{"compound": "GdPt2Si2", "space_group": "P4/nmm", "system": "(100) surface, 4.2 Å film", "method": "HSEsol", "remark": "doubtful: it includes the strain energy of another functional's geometry", "surface energy γ [J m-2]": 1.67}
{"compound": "La5CS4", "space_group": "I4/m", "system": "(110) surface, 12.9 Å film", "method": "vdW-DF2", "remark": "doubtful: it includes the strain energy of another functional's geometry", "surface energy γ [J m-2]": 0.81}
{"compound": "Ta8Ru (110) surface", "space_group": "#139", "system": "t_film = 20.7 Å", "method": "BEEF-vdW", "remark": "doubtful: it includes the strain energy of another functional's geometry", "surface energy γ [J m-2]": 2.72}
{"compound": "Hf2GaN (11-20) surface", "space_group": "#166", "system": "t_film = 6.4 Å", "method": "DFT (PBEsol)", "surface energy γ [J m-2]": 2.14}
{"compound": "ZrTaSi (001) surface", "space_group": "#139", "system": "t_film = 21.9 Å", "method": "DFT-LDA", "remark": "doubtful: it includes the strain energy of another functional's geometry", "surface energy γ [J m-2]": 1.98}
{"compound": "CoRuP2 (001) surface", "space_group": "#11", "system": "t_film = 5.8 Å", "method": "MACE-MPA-0 (machine-learned potential)", "surface energy γ [J m-2]": 1.30}
{"compound": "Ta4CS5 (100) surface", "space_group": "#12", "system": "t_film = 7.3 Å", "method": "DFT (PBEsol)", "surface energy γ [J m-2]": 0.35}
{"compound": "Sc5TiAs6 (010) surface", "space_group": "#12", "system": "t_film = 11.4 Å", "method": "HSE06 hybrid DFT", "remark": "doubtful: it includes the strain energy of another functional's geometry", "surface energy γ [J m-2]": 1.40}
{"compound": "Hf6Al2N (111) surface", "space_group": "#225", "system": "t_film = 10.0 Å", "method": "r2SCAN meta-GGA", "surface energy γ [J m-2]": 1.99}
{"compound": "Mg5Zr4 (110) surface", "space_group": "#139", "system": "t_film = 13.9 Å", "method": "HSE06 hybrid DFT", "remark": "doubtful: it includes the strain energy of another functional's geometry", "surface energy γ [J m-2]": 1.94}
{"compound": "BaIr2Sn2 (101) surface", "space_group": "#139", "system": "t_film = 8.3 Å", "method": "PET-MAD-S 1.6 (machine-learned potential)", "surface energy γ [J m-2]": 0.99}
{"compound": "Ba2MgO3 (001) surface", "space_group": "#15", "system": "t_film = 18.7 Å", "method": "SG4", "remark": "doubtful: it includes the strain energy of another functional's geometry", "surface energy γ [J m-2]": 0.68}
{"compound": "Ti3Te (111) surface", "space_group": "#221", "system": "t_film = 9.4 Å", "method": "r2SCAN meta-GGA", "surface energy γ [J m-2]": 1.30}
{"compound": "Ni3Au2In2", "space_group": "R-3m", "system": "(0001) surface, 6.7 Å film", "method": "rMS-RPBEl", "remark": "doubtful: it includes the strain energy of another functional's geometry", "surface energy γ [J m-2]": 1.13}
{"compound": "SrY4In5 (110) surface", "space_group": "#123", "system": "t_film = 10.6 Å", "method": "rev-vdW-DF2", "remark": "doubtful: it includes the strain energy of another functional's geometry", "surface energy γ [J m-2]": 0.92}
{"compound": "TiPt4 (100) surface", "space_group": "#74", "system": "t_film = 7.9 Å", "method": "DFT (PBEsol)", "surface energy γ [J m-2]": 2.48}